First-principles data

Within SevenNet-0 (machine-learned potential), the Nb-Pd compound Nb3Pd (space group Pm-3n, cubic) is found to have a bulk modulus K of 194 GPa.
Within PBEsol, Ag6O2ClBr (space group Cmmm, orthorhombic) (remark: without LO-TO splitting) is found to have a highest optical phonon frequency at Γ of 409 cm^-1.